{"formula": "amorphous In-Ga oxide (In:Ga = 3:1)", "case": "O atom (of a hydroxyl; neighbours Ga at 1.93 Å (which has 4 O), In at 2.23 Å (6 O); H at 0.980 Å; 0.98 Å from the defect) at interstitial H (charge +1; as a hydroxyl; nearest metals Ga at 2.5 Å, In at 2.7 Å, Ga at 2.9 Å, Ga at 3.2 Å and In at 3.2 Å)", "xc": "r2SCAN", "remark": "such values missed their lab check; a learned potential made the glass; the sign means little, as η is near 1", "quadrupole coupling C_Q of ¹⁷O [MHz]": 5.98, "field-gradient asymmetry η": 0.95}
{"formula": "amorphous gallium zinc oxide with an atomic Ga:Zn ratio of 1:2", "case": "O atom (bonded to 2 Ga and 2 Zn; 3.47 Å from the defect) at an O vacancy (charge 0; the missing O was bonded to 1 Ga and 3 Zn; nearest metals Zn at 1.5 Å, Ga at 1.7 Å, Zn at 2.0 Å, Zn at 3.1 Å and Zn at 3.2 Å)", "xc": "HSE06 on r²SCAN geometries", "remark": "such values missed their lab check; a learned potential made the glass", "quadrupole coupling C_Q of ¹⁷O [MHz]": 4.51}
{"formula": "amorphous gallium zinc oxide with an atomic Ga:Zn ratio of 5:1", "case": "O atom (bonded to 3 Ga at 1.78 to 2.11 Å), no defects, quench #1", "xc": "LAK on r²SCAN geometries", "remark": "such values missed their lab check; a learned potential made the glass", "quadrupole coupling C_Q of ¹⁷O [MHz]": 4.97}
{"formula": "low-density amorphous InGaZnO4 (4.75 g/cm³)", "case": "O atom (bonded to 2 In and 1 Zn; 3.97 Å from the defect) at an O vacancy (charge 0; the missing O was bonded to 1 In, 1 Ga and 2 Zn; nearest metals Zn at 2.1 Å, Ga at 2.2 Å, In at 2.3 Å, Zn at 2.4 Å and Zn at 3.0 Å)", "xc": "LAK on r²SCAN geometries", "remark": "such values missed their lab check; a learned potential made the glass", "quadrupole coupling C_Q of ¹⁷O [MHz]": -5.07}
{"formula": "amorphous 2:1:2 indium-gallium-zinc oxide", "case": "O atom (bonded to 2 In and 1 Ga; 2.77 Å from the defect) at interstitial H (charge -1; as a hydroxyl; nearest metals In at 2.6 Å, In at 2.6 Å, Zn at 2.7 Å, Zn at 2.8 Å and Zn at 3.0 Å)", "xc": "LAK on r²SCAN geometries", "remark": "such values missed their lab check; a learned potential made the glass; it may ionize in a larger cell; metals trap two of the electrons, and in HSE06 such forms are almost never as stable as charge +1; includes a lasting rearrangement of the glass", "quadrupole coupling C_Q of ¹⁷O [MHz]": 5.52}
{"formula": "amorphous 3:1:2 indium-gallium-zinc oxide", "case": "O atom (bonded to 2 In and 1 Ga; to 2 In, 1 Ga and 1 Zn without the defect; 2.36 Å from the defect) at an O vacancy (charge 0; the missing O was bonded to 2 In and 1 Ga; nearest metals In at 1.7 Å, In at 1.9 Å, Ga at 2.3 Å, In at 3.3 Å and In at 3.7 Å)", "xc": "LAK on r²SCAN geometries", "remark": "such values missed their lab check; a learned potential made the glass; it may ionize in a larger cell", "quadrupole coupling C_Q of ¹⁷O [MHz]": -2.59}
{"formula": "Ga2O3 in the amorphous state", "case": "O atom (bonded to 3 Ga; 3.35 Å from the defect) at interstitial H (charge -1; as a hydroxyl; nearest metals Ga at 2.4 Å, Ga at 2.7 Å, Ga at 2.8 Å, Ga at 2.9 Å and Ga at 3.1 Å)", "xc": "LAK on r²SCAN geometries", "remark": "such values missed their lab check; a learned potential made the glass; metals trap two of the electrons, and in HSE06 such forms are almost never as stable as charge +1", "quadrupole coupling C_Q of ¹⁷O [MHz]": 5.64}
{"formula": "amorphous 5:1:6 indium-gallium-zinc oxide", "case": "O atom (bonded to 1 In and 3 Zn; 3.65 Å from the defect) at interstitial H (charge -1; as a hydroxyl; nearest metals Zn at 2.3 Å, In at 2.6 Å, In at 2.8 Å, Zn at 2.9 Å and In at 2.9 Å)", "xc": "HSE06 on r²SCAN geometries", "remark": "such values missed their lab check; a learned potential made the glass; it may ionize in a larger cell; metals trap two of the electrons, and in HSE06 such forms are almost never as stable as charge +1", "quadrupole coupling C_Q of ¹⁷O [MHz]": -2.78}
{"formula": "amorphous 1:3:2 indium-gallium-zinc oxide", "case": "O atom (bonded to 2 Ga and 2 Zn; 3.49 Å from the defect) at an O vacancy (charge +2; the missing O was bonded to 2 In and 1 Zn; nearest metals In at 2.2 Å, In at 2.5 Å, Zn at 2.7 Å, Ga at 3.4 Å and Ga at 3.5 Å)", "xc": "HSE06 on r²SCAN geometries", "remark": "such values missed their lab check; a learned potential made the glass; includes a lasting rearrangement of the glass", "quadrupole coupling C_Q of ¹⁷O [MHz]": -2.43}
{"formula": "amorphous indium zinc oxide with an atomic In:Zn ratio of 1:5", "case": "O atom (bonded to 2 In and 2 Zn; 2.88 Å from the defect) at an O vacancy holding one H (charge -1; as H on metal; the missing O was bonded to 3 In; nearest metals In at 2.1 Å, In at 2.1 Å, In at 2.3 Å, In at 3.5 Å and Zn at 3.5 Å)", "xc": "LAK on r²SCAN geometries", "remark": "such values missed their lab check; a learned potential made the glass; it may ionize in a larger cell; metals trap two of the electrons, and in HSE06 such forms are almost never as stable as charge +1", "quadrupole coupling C_Q of ¹⁷O [MHz]": -2.66}
{"formula": "amorphous 1:3:6 indium-gallium-zinc oxide", "case": "O atom (bonded to 2 Ga and 1 Zn; 3.97 Å from the defect) at interstitial H (charge +1; as a hydroxyl; nearest metals Zn at 2.4 Å, Zn at 2.5 Å, Zn at 2.6 Å, Zn at 2.8 Å and Zn at 2.9 Å)", "xc": "r2SCAN", "remark": "such values missed their lab check; a learned potential made the glass; includes a lasting rearrangement of the glass", "quadrupole coupling C_Q of ¹⁷O [MHz]": 5.05, "field-gradient asymmetry η": 0.36}
{"formula": "amorphous 3:2:1 indium-gallium-zinc oxide", "case": "O atom (bonded to 1 In, 1 Ga and 2 Zn at 2.04 to 2.24 Å), no defects, quench #2", "xc": "r2SCAN", "remark": "such values missed their lab check; a learned potential made the glass", "quadrupole coupling C_Q of ¹⁷O [MHz]": -1.13, "field-gradient asymmetry η": 0.61}
{"formula": "amorphous gallium zinc oxide with an atomic Ga:Zn ratio of 2:1", "case": "O atom (bonded to 3 Ga; 1.81 Å from the defect) at interstitial H (charge +1; as a hydroxyl; nearest metals Ga at 2.4 Å, Zn at 2.5 Å, Ga at 2.7 Å, Ga at 2.8 Å and Zn at 2.8 Å)", "xc": "r2SCAN", "remark": "such values missed their lab check; a learned potential made the glass", "quadrupole coupling C_Q of ¹⁷O [MHz]": 3.95, "field-gradient asymmetry η": 0.66}
{"formula": "amorphous 1:4:1 indium-gallium-zinc oxide", "case": "O atom (bonded to 1 In and 2 Ga; 2.86 Å from the defect) at interstitial H (charge -1; as H on metal; nearest metals Zn at 1.6 Å, Ga at 1.8 Å, Ga at 2.7 Å, Ga at 3.4 Å and Ga at 3.4 Å)", "xc": "HSE06 on r²SCAN geometries", "remark": "such values missed their lab check; a learned potential made the glass; usually not the lowest form at this charge", "quadrupole coupling C_Q of ¹⁷O [MHz]": 5.92}
{"formula": "amorphous indium gallium oxide with an atomic In:Ga ratio of 1:1", "case": "O atom (bonded to 1 In and 2 Ga; 2.87 Å from the defect) at interstitial H (charge -1; as H on metal; nearest metals Ga at 1.8 Å, In at 2.0 Å, In at 2.7 Å, In at 3.1 Å and In at 3.4 Å)", "xc": "HSE06 on r²SCAN geometries", "remark": "such values missed their lab check; a learned potential made the glass; usually not the lowest form at this charge; includes a lasting rearrangement of the glass", "quadrupole coupling C_Q of ¹⁷O [MHz]": 5.27}
{"formula": "amorphous 2:1:3 indium-gallium-zinc oxide", "case": "O atom (bonded to 2 In and 2 Zn; to 1 In and 3 Zn without the defect; 2.97 Å from the defect) at an O vacancy holding one H (charge -1; as H on metal; the missing O was bonded to 1 In and 2 Zn; nearest metals Zn at 1.9 Å, Zn at 2.2 Å, In at 2.4 Å, In at 2.8 Å and Zn at 3.1 Å)", "xc": "LAK on r²SCAN geometries", "remark": "such values missed their lab check; a learned potential made the glass; it may ionize in a larger cell; metals trap two of the electrons, and in HSE06 such forms are almost never as stable as charge +1; the sign means little, as η is near 1", "quadrupole coupling C_Q of ¹⁷O [MHz]": -1.67}
{"formula": "amorphous 3:1:1 indium-gallium-zinc oxide", "case": "O atom (bonded to 2 In and 1 Ga; 2.29 Å from the defect) at an O vacancy holding two H (charge +2; as one H on metal and a hydroxyl; the missing O was bonded to 2 In and 2 Zn; nearest metals In at 2.0 Å, Zn at 2.2 Å, In at 2.4 Å, Zn at 2.7 Å and Zn at 3.1 Å)", "xc": "HSE06 on r²SCAN geometries", "remark": "such values missed their lab check; a learned potential made the glass; the sign means little, as η is near 1", "quadrupole coupling C_Q of ¹⁷O [MHz]": -2.22}
{"formula": "amorphous indium gallium oxide with an atomic In:Ga ratio of 1:5", "case": "O atom (bonded to 1 In and 2 Ga at 1.92 to 2.09 Å), no defects, quench #1", "xc": "r2SCAN", "remark": "such values missed their lab check; a learned potential made the glass", "quadrupole coupling C_Q of ¹⁷O [MHz]": 5.03, "field-gradient asymmetry η": 0.69}
{"formula": "amorphous indium zinc oxide with an atomic In:Zn ratio of 5:1", "case": "O atom (bonded to 4 In; 3.57 Å from the defect) at interstitial H (charge -1; as H on metal; nearest metals In at 1.9 Å, In at 2.3 Å, Zn at 2.6 Å, Zn at 2.9 Å and In at 3.2 Å)", "xc": "HSE06 on r²SCAN geometries", "remark": "such values missed their lab check; a learned potential made the glass; usually not the lowest form at this charge", "quadrupole coupling C_Q of ¹⁷O [MHz]": -2.51}
{"formula": "amorphous 2:2:1 indium-gallium-zinc oxide", "case": "O atom (bonded to 1 In and 2 Ga; 2.62 Å from the defect) at interstitial H (charge +1; as a hydroxyl; nearest metals Ga at 2.3 Å, Ga at 2.5 Å, Ga at 2.5 Å, In at 2.6 Å and Zn at 3.0 Å)", "xc": "LAK on r²SCAN geometries", "remark": "such values missed their lab check; a learned potential made the glass; the sign means little, as η is near 1", "quadrupole coupling C_Q of ¹⁷O [MHz]": -4.42}
{"formula": "amorphous 1:1:2 indium-gallium-zinc oxide", "case": "O atom (bonded to 1 In and 3 Zn; 3.87 Å from the defect) at interstitial H (charge -1; as a hydroxyl; nearest metals Zn at 2.6 Å, Zn at 2.6 Å, Ga at 2.6 Å, Ga at 2.6 Å and In at 2.9 Å)", "xc": "r2SCAN", "remark": "such values missed their lab check; a learned potential made the glass; metals trap two of the electrons, and in HSE06 such forms are almost never as stable as charge +1; includes a lasting rearrangement of the glass", "quadrupole coupling C_Q of ¹⁷O [MHz]": -3.47, "field-gradient asymmetry η": 0.56}
{"formula": "amorphous 2:3:1 indium-gallium-zinc oxide", "case": "O atom (bonded to 2 In and 1 Ga; 3.16 Å from the defect) (the lower in coupling of 2 such) at interstitial H (charge +1; as a hydroxyl; nearest metals In at 2.7 Å, In at 2.8 Å, In at 2.9 Å, In at 2.9 Å and In at 3.0 Å)", "xc": "LAK on r²SCAN geometries", "remark": "such values missed their lab check; a learned potential made the glass", "quadrupole coupling C_Q of ¹⁷O [MHz]": 5.06}
{"formula": "amorphous gallium zinc oxide with an atomic Ga:Zn ratio of 1:1", "case": "O atom (bonded to 1 Ga and 3 Zn; 2.82 Å from the defect) at an O vacancy holding one H (charge -1; as H on metal; the missing O was bonded to 2 Ga and 2 Zn; nearest metals Ga at 1.5 Å, Ga at 1.6 Å, Zn at 1.9 Å, Zn at 2.4 Å and Zn at 2.9 Å)", "xc": "HSE06 on r²SCAN geometries", "remark": "such values missed their lab check; a learned potential made the glass; metals trap two of the electrons, and in HSE06 such forms are almost never as stable as charge +1", "quadrupole coupling C_Q of ¹⁷O [MHz]": -3.09}
{"formula": "amorphous 10:1:1 indium-gallium-zinc oxide", "case": "O atom (bonded to 3 In; 3.14 Å from the defect) at an O vacancy (charge +2; the missing O was bonded to 3 In; nearest metals In at 1.7 Å, In at 2.3 Å, In at 2.4 Å, In at 3.1 Å and In at 3.3 Å)", "xc": "LAK on r²SCAN geometries", "remark": "such values missed their lab check; a learned potential made the glass; includes a lasting rearrangement of the glass", "quadrupole coupling C_Q of ¹⁷O [MHz]": 3.61}
{"formula": "In2O3 in the amorphous state", "case": "O atom (bonded to 4 In; 2.71 Å from the defect) at an O vacancy (charge +2; the missing O was bonded to 4 In; nearest metals In at 1.9 Å, In at 2.3 Å, In at 2.6 Å, In at 2.8 Å and In at 3.0 Å)", "xc": "r2SCAN", "remark": "such values missed their lab check; a learned potential made the glass", "quadrupole coupling C_Q of ¹⁷O [MHz]": 3.24, "field-gradient asymmetry η": 0.52}
{"formula": "amorphous 4:2:3 indium-gallium-zinc oxide", "case": "O atom (bonded to 1 In and 2 Ga; to 2 In and 2 Ga without the defect; 3.33 Å from the defect) at an O vacancy (charge +2; the missing O was bonded to 2 In and 1 Ga; nearest metals In at 2.3 Å, In at 2.3 Å, Ga at 2.4 Å, Zn at 2.6 Å and Zn at 3.4 Å)", "xc": "HSE06 on r²SCAN geometries", "remark": "such values missed their lab check; a learned potential made the glass", "quadrupole coupling C_Q of ¹⁷O [MHz]": 6.13}
{"formula": "amorphous indium zinc oxide with an atomic In:Zn ratio of 1:2", "case": "O atom (bonded to 1 In and 3 Zn; 3.79 Å from the defect) at an O vacancy (charge +2; the missing O was bonded to 1 In and 3 Zn; nearest metals In at 2.3 Å, Zn at 2.4 Å, Zn at 2.5 Å, Zn at 2.7 Å and Zn at 3.3 Å)", "xc": "HSE06 on r²SCAN geometries", "remark": "such values missed their lab check; a learned potential made the glass", "quadrupole coupling C_Q of ¹⁷O [MHz]": 2.39}
{"formula": "amorphous In-Ga oxide (In:Ga = 2:1)", "case": "O atom (bonded to 1 In and 2 Ga at 1.86 to 2.05 Å), defect-free, quenched sample 2", "xc": "LAK on r²SCAN geometries", "remark": "such values missed their lab check; a learned potential made the glass", "quadrupole coupling C_Q of ¹⁷O [MHz]": 5.19}
{"formula": "amorphous In-Ga-Zn oxide (In:Ga:Zn = 2:1:1)", "case": "O atom (bonded to 3 In; 3.51 Å from the defect) at an O vacancy holding two H (charge +2; as one H on metal and a hydroxyl; the missing O was bonded to 3 In; nearest metals In at 1.9 Å, In at 2.1 Å, In at 2.3 Å, In at 3.1 Å and Ga at 3.3 Å)", "xc": "r2SCAN", "remark": "such values missed their lab check; a learned potential made the glass", "quadrupole coupling C_Q of ¹⁷O [MHz]": 3.02, "field-gradient asymmetry η": 0.56}
{"formula": "amorphous 1:2:1 indium-gallium-zinc oxide", "case": "O atom (bonded to 1 In and 3 Zn; 3.40 Å from the defect) at interstitial H (charge +1; as a hydroxyl; nearest metals Ga at 2.5 Å, Ga at 2.5 Å, In at 2.6 Å, Ga at 2.9 Å and Ga at 3.3 Å)", "xc": "LAK on r²SCAN geometries", "remark": "such values missed their lab check; a learned potential made the glass", "quadrupole coupling C_Q of ¹⁷O [MHz]": -2.48}